Simulation summary

compound; space group; case; functional; calculated VBM–CBM gap [eV]
trigonal KMgAsCl6; P312; at the lattice parameters of KMgSbCl6; DFT-r2SCAN; 3.80